Simulation summary

When cubic gallium(III) nitride is calculated with HSE06, the calculated minimum direct band gap is 3.00 eV, the calculated electronic band gap Eg with SOC included is 3.00 eV, the D_calc is 6.11 g/cm^3 and the energy relative to competing phases is 9 meV per atom. Experiment gives it a band gap of 3.3 eV (zincblende, 0 K, direct), a band gap of 3.23 eV (zincblende, direct, modulated photoreflectance) and a density of 6.095 g/cm³ (zincblende).
When Ca2MgN2 (space group I4/mmm, No. 139) is calculated with HSE06, the calculated minimum direct band gap is 0.39 eV.